Task: estimate the r2SCAN+rVV10//rev-vdW-DF2 result for the decomposition of H$_2$O* to OH* + H* on the (0001) surface of ruthenium precovered with ethylbenzene at 1.3 molecules per square nanometer (1.59 nm² cell, PhEt: ethylbenzene) (remark: the same calculation in rev-vdW-DF2 missed its lab check on clean surfaces' barriers; the clean surface's cell may differ in width).
Answer: energy of the transition state less that on the clean surface, both relative to the gas -0.16 eV

Q: What does RPBE//rev-vdW-DF2 give for the ALD surface step MoO$_2$Cl$_2$* + H* → MoO$_2$Cl* + HCl* on Mo(110) with 5.3 nm⁻² of preadsorbed H (A = 1.12 nm²) (remark: only an estimate, as no saddle converged; the clean surface's value is doubtful)?
A: The energy of the transition state less that on the clean surface, both relative to the gas is 0.34 eV.